{"compound": "strontium neptunium hafnium oxide Sr2NpHfO6", "space_group": "C2/m, No. 12", "method": "DFT-r2SCAN", "formation energy [eV/atom]": -3.52}
{"compound": "Ti5P2", "space_group": "C2/c", "method": "DFT-r2SCAN", "formation energy [eV/atom]": -0.94}
{"compound": "Zr-Nb-Fe compound Zr5NbFe4", "space_group": "P4/mmm, No. 123", "method": "DFT-r2SCAN", "formation energy [eV/atom]": 0.01}
{"compound": "calcium cobalt iridium germanide CaCoIrGe2", "space_group": "I-4m2, No. 119", "method": "DFT-r2SCAN", "formation energy [eV/atom]": -0.56}
{"compound": "Mg6In5Sn", "space_group": "Immm", "method": "DFT-r2SCAN", "formation energy [eV/atom]": -0.13}
{"compound": "yttrium nickel gold boride YNi3AuB", "space_group": "P6/mmm, No. 191", "method": "DFT-r2SCAN", "formation energy [eV/atom]": -0.55}
{"compound": "Ca-Pd-In compound Ca2PdIn3", "space_group": "P63/mmc, No. 194", "method": "DFT-r2SCAN", "formation energy [eV/atom]": -0.62}
{"compound": "lanthanum manganese iron silicide La2Mn3FeSi4", "space_group": "P-4m2, No. 115", "method": "DFT-r2SCAN", "formation energy [eV/atom]": -0.59}
{"compound": "K2CAsPO7", "space_group": "P21/m", "method": "DFT-r2SCAN", "formation energy [eV/atom]": -1.91}
{"compound": "SrPd4Ga6", "space_group": "P-6m2", "method": "DFT-r2SCAN", "formation energy [eV/atom]": -0.61}
{"compound": "calcium manganese cobalt phosphide CaMnCoP2", "space_group": "I-4m2, No. 119", "method": "DFT-r2SCAN", "formation energy [eV/atom]": -0.82}
{"compound": "CaMg14CoO16", "space_group": "Pmmm", "method": "r2SCAN+U", "formation energy [eV/atom]": -2.91}
{"compound": "yttrium manganese indium telluride YMnInTe3", "space_group": "Cmcm, No. 63", "method": "r2SCAN+rVV10", "formation energy [eV/atom]": -0.93}
{"compound": "europium bismuth iron oxide Eu2BiFeO7", "space_group": "Imma, No. 74", "method": "r2SCAN+U", "formation energy [eV/atom]": -2.25}
{"compound": "Ba-Pt-Sn compound BaPtSn", "space_group": "C2/m, No. 12", "method": "DFT-r2SCAN", "formation energy [eV/atom]": -0.90}
{"compound": "BaScSe2F", "space_group": "P4/mmm", "method": "DFT-r2SCAN", "formation energy [eV/atom]": -2.77}